DFT results

According to one-shot HSE06 on r²SCAN+rVV10 orbitals and geometries, a free-standing HfO2 slab (parent phase: tetragonal P42/nmc, orientation: (110), cation layers: 8) (orientation given for a 3.6 × 3.6 × 5.2 Å bulk cell, each surface carrying 2 adsorbed H2O per 26 Å²) (remark: the same calculation in r2SCAN+rVV10 missed its lab check; it may have no barrier to the lower form; only metastable) has a γ_surf (mean of both faces, relative to the crystal and free H2O at 0 K) of -0.1 J m⁻² and a ΔE_ads per H2O vs. the bare slab (exothermic if negative) of -1.506 eV. According to r²SCAN+rVV10, a free-standing Hf0.5Zr0.5O2 slab (parent phase: tetragonal P42/nmc, orientation: (112), cation layers: 8) (bare 2×1 slab, Hf and Zr on alternating cation planes, indices based on a 3.6 × 3.6 × 5.2 Å unit cell) (remark: not checked against measurements; it may have no barrier to the lower form; only metastable) has a γ_surf (mean of both faces) of 2.0 J m⁻², an energy above the bulk monoclinic (P21/c) polymorph of 662.1 meV per cation, an energy relative to the most stable structure found for this film of 60 meV per cation and a magnitude of the vacuum potential step across the slab of 0.00 eV.